compound & system & method & remark & result \\
\hline
Gd-substituted polar orthorhombic ZrO$_{2}$ with Gd on 6.25% of cation sites and 1.56% of the O sites vacant to compensate it & (001) film, -1% epitaxial strain, one Zr$_{30}$Gd$_{2}$O$_{63}$ SQS supercell & PBEsol & not checked against measurements & direction-averaged clamped-strain static permittivity 27.7; out-of-plane static dielectric constant at fixed strain 33.4; ε$_{∞}$ (mean) 5.43; static dielectric constant along the long a axis at fixed strain 21.8; static dielectric constant along b at fixed strain 27.8; static dielectric constant parallel to the polarization axis c at constant strain 33.4 \\
gas-phase ion-pair formation e⁻ + SnMe2Br → SnMeBr⁺ + CH3⁻ + e⁻ & - & PBE0-D3(BJ)//ωB97X-D3(BJ) & not checked against measurements & 0 K thermochemical limit for the reaction 9.79 eV \\
aqueous Ge–H oxidation of Ge, modeled by the cluster GeH(GeH$_{3}$)(OH)-H, with HO$_{2}$⁻ as the oxidizing agent & stepwise oxidative pathway, 1 M etchant, 3 added explicit waters & r²SCAN-D4/SMD//B3LYP-D4 & this method missed its lab check; the change with temperature is unreliable; ωB97M-V's barriers for Ge and SiGe are far above those from measured etch rates & base-10 logarithm of the per-bond Eyring rate in s⁻¹ at 80 °C and an etchant concentration of 1 mol L⁻¹ 1.5 \\
a-In–Ga–Zn–O with cation ratio In:Ga:Zn = 5:1:3 & Zn atom (neighbours O at 1.93, 2.02 and 2.06 Å; H at 1.64 Å; nearest metal Zn at 2.74 Å; 1.64 Å from the defect) at an O vacancy holding one H (charge +1; as H on metal; the missing O was bonded to 2 In and 2 Zn; nearest metals Zn at 1.7 Å, In at 2.5 Å, In at 2.7 Å, Zn at 2.8 Å and Ga at 3.1 Å) & LAK ΔSCF on r²SCAN geometries & not checked against measurements; a learned potential made the glass; includes a lasting rearrangement of the glass; without the cell's charged background, about 0.2 eV higher per unit of positive charge & Zn 2p BE shift vs. mean Zn BE of the defect-free film 0.36 eV \\
gas-phase reaction Sb(OEt)3 + NH3 → Sb(NH2)(OEt)2 + EtOH & - & ωB97M(2)//PBE0-D3(BJ) & not checked against measurements; the barrier from the reactants' complex may be much higher & apparent enthalpy barrier of the single step at 298 K, relative to infinitely separated reactants 76.8 kJ mol⁻¹ \\
one nickel atom on an unsupported, defect-free monolayer of 1H-WS$_{2}$ & at the first-order saddle point of the penetration path & r²SCAN+rVV10 & - & structural deformation energy of the sheet 3.36 eV \\
clean Mo(110) surface & reaction Mo(PhEt)2 → C16H19Mo* + H* (by C-H scission; Mo(PhEt)2 = bis(ethylbenzene)molybdenum) at a full inhibitor layer of ethanol (bound by EtOH → C2H5O* + ½ H2; 5.9 per nm²), less one molecule per cell,, 1.54 nm² supercell, gas pressure 10 Pa & transition-state theory on optB88-vdW//r²SCAN+rVV10 & not checked against measurements; an unconfirmed saddle; the inhibitors move aside, over an unknown barrier; the reference layer relaxed to a lower form; with estimated vibrations & Arrhenius activation energy E$_{a}$ with the adsorbed state as initial state, T = 250 °C 0.91 eV; base-10 logarithm of the unimolecular rate constant from the adsorbed state in s⁻¹ at 250 °C 3.7; log10(k_−1/s⁻¹) for the reverse step at 250 °C 2.3; log10 of the reaction probability at 250 °C -6.9 \\
antipolar Pbca phase of HfO$_{2}$ with Mg substituted on 3.12% of the cation sites and 1.56% of the O sites vacant for charge compensation & coherent with the (001) plane of the polar phase at +1% biaxial strain, in its own most stable orientation, one SQS supercell (Hf$_{31}$MgO$_{63}$) & HSE06 on r²SCAN+rVV10 geometries & not checked against measurements & offset of the highest occupied level from that of the polar Pca2_1 film, aligned at the anions -0.08 eV; CBO with respect to the polar Pca21 film, aligned at the anions 0.08 eV \\